A B dopant on a F site (BF) in alpha-AlF3 (#167) was studied in DFT (r2SCAN) (remark: this charge state isn't settled), where its distance from the B atom to its nearest neighbour, F (charge 0) equals 1.58 Å, its displacement of the B atom from the lattice site (charge 0) equals 0.73 Å, its distance from the B atom to its nearest neighbour, Al (charge -2) equals 2.12 Å, its displacement of the B atom from the lattice site (charge -2) equals 1.06 Å, its distance from the B atom to its nearest neighbour, Al (charge -3) equals 2.06 Å and its displacement of the B atom from the lattice site (charge -3) equals 1.04 Å.